First-principles data

La2MoO6 in P21/c, V substituting for Mo, 1 in 4 by r2SCAN -> substitution energy 0.78 eV
Mg12PdIn3 in P4/mmm, Ca substituting for Mg (site 1 of 5), 8.33% Ca by r2SCAN -> lattice constant a 4.380 Å, lattice constant c 18.37 Å, mean distance from the doped site to its 12 nearest neighbours 3.163 Å, change in volume per atom 4.481 %
Ge9C, (010)-oriented film, ~8 Å thick by LDA -> ionization potential 4.77 eV
CaLa4Au5(110) surface in P4/mmm, No. 123, 10.4-Å-thick slab by optB88-vdW -> work function 2.35 eV